DFT results

TaIrCu4 in F-43m, Zn replacing Cu, 1/16 substitution | r2SCAN | substitution energy E_sub -0.22 eV